formula	symmetry	system	functional	remark	result
O vacancy with 2 added H atoms near the amorphous HfO2/amorphous Al2O3 interface	-	z = 0.1 Å into amorphous Al2O3, with z = 0 at interface 1	r2SCAN meta-GGA	one site in one model; a lower structure may be missing; the passivant doesn't stay bonded at the defect; includes a wider rearrangement of the stack; not checked against measurements	binding energy of 2 H relative to free atoms (positive = bound), with the Fermi level at the valence band maximum of amorphous HfO2 9.18 eV; energy required to remove 2 H as free atoms, with E_F at the mid-gap of amorphous HfO2 4.74 eV
amorphous In-Ga mixed oxide with a molar In-to-Ga ratio of 1:1	-	O atom (bonded to 2 In and 1 Ga; 3.20 Å from the defect) at an O vacancy holding one H (charge +1; as H on metal; the missing O was bonded to 1 In and 2 Ga; nearest metals Ga at 1.9 Å, Ga at 1.9 Å, In at 2.4 Å, In at 3.4 Å and Ga at 3.5 Å)	HSE06 on r2SCAN geometries	such values missed their lab check; a learned potential made the glass	nuclear quadrupole coupling constant C_Q of ¹⁷O 6.17 MHz
antiferrodistortive strontium titanate	-	substitutional aluminum impurity at the titanium site neighboring a substitutional fluorine impurity at the oxygen site, charge +1, spin 1/2, on the O site with 4 Sr and 2 Ti at a mean 2.49 Å, about C1 symmetry, nucleus: O with 1 Al at 1.88 Å, 1 Ti at 1.90 Å and 3 Sr at 2.75 to 2.80 Å, 2.71 Å from the atom with the most spin	r2SCAN on HSE06 geometries	some of the distortion may be the host's own; in a test radical the isotropic part was over 25% off the all-electron value	¹⁷O isotropic hyperfine coupling constant -3.18 MHz; ¹⁷O anisotropic hfi parameter (A∥ − a)/2 -4.25 MHz
hexagonal lanthanum oxide	P-3m1	substitutional yttrium impurity at the lanthanum site neighboring a substitutional yttrium impurity at the lanthanum site, lowest-energy configuration for each charge state	r2SCAN meta-GGA	its two charges lie on unlike sites or axes; one charge would lose its carrier to a band; not checked against measurements	(0/1−) thermodynamic transition level above the valence band edge 4.37 eV; dε(0/-1)/dP, referenced to the VBM 12 meV/GPa; d[E_C − ε(0/-1)]/dP -10 meV/GPa
pristine Rh(111)	-	ordered monolayer of the phosphonic acid C4H11O3P (R-PO(OH)2 → RPO3* + H2, R = butyl), coverage 4.02 molecules nm⁻², 1 per surface cell	optB88-vdW on rev-vdW-DF2 geometries	this kind of calculation missed its lab check; such changes were mostly too negative; noisy by about 0.05 eV	work function shift ΔΦ on coating -0.98 eV
borophosphosilicate glass with three B and two P to 14 Si (modelled as Si28B6P4O75)	-	reaction B-O + H2S → B-SH + H-O of one molecule with one B-O bond, at one 1.37 Å bond picked for a low transition state, with the attacked B bonded to 3 O, and the leaving O to 1 B and 1 Si at an angle of 127° to the bond	transition-state theory on r2SCAN+rVV10	not checked against measurements; the glass is a bond-switching model; no tunnelling or back reaction	log10 of the pre-exponential factor in s⁻¹ at 900 °C, including the zero-point contribution 12.7
amorphous Ga-Zn mixed oxide with a molar Ga-to-Zn ratio of 1:5	-	O atom (bonded to 2 Ga and 2 Zn; to 2 Ga and 1 Zn without the defect; 3.63 Å from the defect) at an O vacancy (charge 0; the missing O was bonded to 1 Ga and 3 Zn; nearest metals Ga at 1.6 Å, Zn at 1.7 Å, Zn at 2.6 Å, Zn at 2.8 Å and Ga at 3.2 Å)	LAK on r2SCAN geometries	such values missed their lab check; a learned potential made the glass	nuclear quadrupole coupling constant C_Q of ¹⁷O -3.55 MHz
monoclinic (P21/c) Hf0.5Zr0.5O2 with S on 1.56% of the anion sites	-	stress-free, one quasi-random Hf16Zr16O63S cell	GGA-PBEsol	not checked against measurements	average high-frequency dielectric constant ε_∞ 5.27
GaN(0001), with three F for every four top Ga atoms, after replacing 2.9 N per nm² by 3 F each	-	1.05 nm² cell	HSE06//r2SCAN+rVV10	a rebuilt layer, which a real surface needn't reach; the polar slab has an unscreened field	vacuum-referenced VBM of the slab's upper half -9.18 eV; LUMO energy of the top half of the slab with respect to the vacuum level -5.08 eV
amorphous In-Zn mixed oxide with a molar In-to-Zn ratio of 1:3	-	In atom (bonded to 5 O; to 6 O without the defect; 2.34 Å from the defect) at an O vacancy holding one H (charge -1; as H on metal; the missing O was bonded to 2 In and 2 Zn; nearest metals Zn at 2.1 Å, In at 2.2 Å, In at 2.3 Å, Zn at 2.8 Å and Zn at 3.0 Å)	LAK on r2SCAN geometries	such values missed their lab check, which had only other elements; a learned potential made the glass; it may ionize in a larger cell; metals trap two of the electrons, and in HSE06 such forms are almost never as stable as charge +1	¹¹⁵In NQCC (C_Q) 255 MHz
the gas-phase addition OsO4 + SiH2Cl2 → OsO3(SiH2ClO)Cl	-	-	transition-state theory with Eckart tunneling on PBE0-D3(BJ)//ωB97X-D3(BJ)	not checked against measurements; may be far slower at low pressure	log10 k_HPL at 100 °C (k in cm³/molecule/s) -28.9; log10 k_HPL at 200 °C (k in cm³/molecule/s) -25.8; log10 k_HPL at 300 °C (k in cm³/molecule/s) -23.7; log10 k_HPL at 400 °C (k in cm³/molecule/s) -22.2
MoS2 (molybdenum disulfide)	P6_3/mmc	2H polytype, pure shear stress on the (0001) plane in the [2-1-10] direction	r2SCAN+rVV10	-	elastic strain energy per atom at a shear strain of 1.4% 0.2 meV atom⁻¹; elastic strain energy per atom at a shear strain of 3.5% 1.0 meV atom⁻¹; elastic strain energy per atom at a shear strain of 5.2% 2.1 meV atom⁻¹; elastic strain energy per atom at a shear strain of 6.1% 2.7 meV atom⁻¹; elastic strain energy per atom at a shear strain of 7% 3.4 meV atom⁻¹; elastic strain energy per atom at a shear strain of 7.9% 4.0 meV atom⁻¹
HfO2	Pca21	Ti on Hf's site next to interstitial H, charge 0, spin 1/2, about C1 symmetry, nucleus: Hf with 7 O at 2.04 to 2.23 Å, 3.32 Å from the atom with the most spin	DD-PBE0 on HSE06 geometries	the electron may be partly the host's own	N↑ − N↓ in the atom's Voronoi cell 0.002 electrons
gaseous BMeCl2	-	name: dichloro(methyl)borane	G0W0@ωB97X-D3(BJ)//ωB97X-D3(BJ)	-	negative of the energy of occupied level 7 relative to vacuum, counted from the highest, degenerate levels grouped 15.0 eV; negative of the energy of occupied level 8 relative to vacuum, counted from the highest, degenerate levels grouped 15.6 eV; negative of the energy of occupied level 9 relative to vacuum, counted from the highest, degenerate levels grouped 17.1 eV
VC (vanadium carbide)	Fm-3m	O at a vacancy trap on the V sublattice, 5-fold V-coordinated O, matrix C moved away from the lattice positions, vacancy E_f included, relative to O in O2(g) and removed V in its elemental phase	RPBE on rescaled r2SCAN geometries	not checked against measurements; run without spin, though r2SCAN would give the crystal moments	solution energy without ZPE correction 1.03 eV; solution energy including r2SCAN zero-point energy 1.05 eV
additional N atom in a-Al60Ti40	-	mean across simulation boxes, uncorrected for zero-point motion	RPBE on rescaled r2SCAN geometries	not checked against measurements; a learned potential made the glass	solution energy per atom at the energetically most favourable site, relative to N2(g) -2.31 eV
Ruddlesden-Popper Sr5Ti4O13 with 1 La for Sr and 1 Sc for Ti in 2 formula units	-	lowest arrangement found, stress-free, space group P1, the ideal Ruddlesden-Popper cell's axes a ≤ b, single domain at 0 K and fixed strain	DFT-LDA	the same calculation in r2SCAN+rVV10 missed its lab check; functionals disagree over twofold along one direction; the cell is polar, so this may be a frozen ferroelectric's response	average static permittivity ⟨ε_s⟩ 112; ε_s along a 188; total (electronic + ionic) dielectric constant along b 112; zero-frequency relative permittivity for E ∥ c 35.0
Zn- and Mo-codoped o-ZrO2 (Pca2₁), Zn at 3.12% and Mo at 3.12% of the cation sublattice	-	unstressed, one Zr30ZnMoO64 SQS, uniform polarization inversion, SA-type oxygen displacement across the cation planes, Pbcm structure on the path	r2SCAN+rVV10	-	V/N_cation at the transition state 32.93 Å3; calculated energy band gap (at the transition state) 2.1 eV
H atom transfer from adsorbed AlHCl2 to the Al-terminated NiAl(100) surface, leaving AlCl2*	-	-	harmonic transition-state theory on optB88-vdW//rev-vdW-DF2	the same calculation in rev-vdW-DF2 missed its lab check on barriers	log10 of the forward rate coefficient in s⁻¹ at 200 °C 8.9; log10 of the forward rate coefficient in s⁻¹ at 300 °C 9.6; log10 of the forward rate coefficient in s⁻¹ at 400 °C 10.1; log10 of the reverse rate coefficient in s⁻¹ per surface site at 300 °C, for unit coverages of the reacting species 9.3; log₁₀ of the surface reaction probability per collision from the gas phase at 300 °C 0.0
Zn2SnO4 (P4122) with Al on 12.5% of the Zn sites (3.1×10²¹ cm⁻³)	-	periodic array of neutral dopants, site beside 6 O, at the undoped r2SCAN lattice	r2SCAN meta-GGA	the same calculation in HSE06 missed its lab check	SOC-induced change in the optical effective mass (undoped host, rigid-band approximation, same electron concentration) 0.0 %
Ge4SSe3	P-1	substitutional strontium impurity at the germanium site, ordered alloy, Wyckoff position 2i with 1 S and 2 Se neighbors at an average distance of 2.53 Å	HSE06 hybrid DFT	-	only thermodynamically stable charge state 0.00 e
threefold-coordinated Ge atom with one dangling bond and three Ge neighbours, near the interface between GeO2 and Ge(110)	-	0.9 Å deep in Ge, measured from interface 1	TASK	one site in one model; shallow levels aren't counted	charge state of lowest formation energy over the whole Ge band gap -1 e
hydroxylated (001) face of anatase-phase TiO2 bearing 4.7 terminal OH groups per square nanometer	-	C atom (bonded to 3 H and N; one of 4 alike) of intact adsorbed SiMe2(NMe2)2, coverage 0.78 × 10¹⁴ cm⁻²	r2SCAN+rVV10	the real surface's full reconstruction is left out; at best metastable, as a reacted form is lower	smallest bonded C–H distance 1.09 Å; longest C-H bond distance 1.10 Å; bond length d(C-N) 1.49 Å; vertical distance above the highest heavy atom of the adsorbate-free surface 1.2 Å
first transition state in the aqueous cleavage of the Si-O bond of Si-OH at a corner of the cube Si8O12, whose other corners bear H (a cluster model of SiO2) by HF2⁻	-	3 further explicit waters, etchant at 1 mol/L, associative path; at this point: Si-F forms	B3LYP-D4/C-PCM	-	distance between the central Si and the leaving O 1.641 Å; magnitude of the unstable-mode frequency 171 cm^-1; r(Si–F, forming) 2.204 Å; angle between the incoming and leaving groups at the reaction center 78 deg
Zn2SnO4 (P4122) with Si on 12.5% of the Zn sites (3.1×10²¹ cm⁻³)	-	periodic array of neutral dopants, site beside 4 O, at the undoped r2SCAN lattice, site symmetry 1, no spin-orbit coupling	TASK on r2SCAN geometries	not checked against measurements; the host is distorted throughout the cell	calculated average in-gap impurity band energy relative to the VBM 2.47 eV; calculated bottom of the impurity band in the band gap, measured from the valence band maximum 1.68 eV; calculated upper edge of the in-gap impurity band relative to the VBM 2.77 eV; proportion of in-gap impurity band states occupied by electrons 100 %; degree of localisation on Si of the impurity band in the gap 2 %; contribution of the atoms neighboring Si to the in-gap impurity band 17 %
CuAu-ordered AlAs2Ga	P-4m2	substitutional iron impurity at the aluminum site, ordered alloy, chemical potentials referenced to the elemental phases	r2SCAN with HSE06 band edges	not checked against measurements	defect formation energy E^f for a mid-gap Fermi level 1.97 eV; thermodynamically stable charge state at E_F = E_VBM + E_g/2 -1 e
C	Fd-3m	Bi on C's site, neutral, 1 unpaired electron	r2SCAN + T-matrix and Boltzmann transport	this method missed its lab check; leaves out scattering by the defect's spin or reorientation	number density of defects degrading the 300 K lattice thermal conductivity by 10% 9.1e+17 cm⁻³; number density of defects degrading the 300 K lattice thermal conductivity by 50% 1.4e+19 cm⁻³
amorphous In-Zn oxide (In:Zn = 5:1)	-	O atom (bonded to 4 In; 3.04 Å from the defect) at an O vacancy (charge 0; the missing O was bonded to 3 In; nearest metals In at 1.6 Å, In at 1.9 Å, In at 2.1 Å, In at 3.6 Å and In at 3.6 Å)	r2SCAN meta-GGA	not checked against measurements; a learned potential made the glass; with the core hole its sign may differ	O 1s XPS binding energy shift (initial-state approximation) referenced to the mean of all O sites in the defect-free film 0.19 eV; O 1s BE shift (initial state only, same atom, defective minus pristine) 0.05 eV
α-alumina	R-3c	iron interstitial, M_tot = 0 μ_B at q = +2, M_tot = 1 μ_B at q = +1, metastable state at q = +1	r2SCAN + one-dimensional multiphonon theory with HSE06 coupling	the spin is unsure; a lower electronic state was found; a real capture probably passes through an excited state; from an extrapolated curve; other routes probably dominate; depends on where the coupling is taken; such values missed their lab check badly, and real capture can be far faster	direct NMP electron capture cross section, 300 K, charge state +2 6.1e-16 cm²
zinc-blende GeSi	F-43m	interstitial Cr, ordered model, charge +1, 5 unpaired electrons, no free-carrier scattering	PBEsol (partly with r2SCAN force constants) + T-matrix and Boltzmann transport	the same calculation in r2SCAN missed its lab check on dopants that give free carriers; leaves out scattering by the defect's spin or reorientation; the real, disordered material conducts heat much less well	number density of defects degrading the 300 K lattice thermal conductivity by 10% 5.9e+18 cm⁻³; number density of defects degrading the 300 K lattice thermal conductivity by 50% 1e+20 cm⁻³
NiSi2 (nickel disilicide)	Fm-3m	substitutional lithium impurity at the silicon site	r2SCAN meta-GGA	not checked against measurements; may not be converged with the cell's size	heat of solution of lithium (references: bulk Li and bulk Si) -1.22 eV
amorphous In-Ga mixed oxide with a molar In-to-Ga ratio of 2:1	-	O atom (neighbours Ga at 1.86 Å (which has 4 O), Ga at 1.88 Å (4 O), In at 2.08 Å (5 O); 1.87 Å from the defect) at an O vacancy (charge +2; the missing O was bonded to 3 In and 1 Ga; nearest metals Ga at 2.1 Å, In at 2.4 Å, In at 2.6 Å, Ga at 3.2 Å and In at 3.3 Å)	r2SCAN with half a core hole	such values missed their lab check; a learned potential made the glass	change in oxygen K-edge X-ray absorption onset energy from that of the same atom without the defect 0.39 eV; centre-of-gravity shift of the O K-edge absorption spectrum with respect to the same atom in the defect-free cell 0.07 eV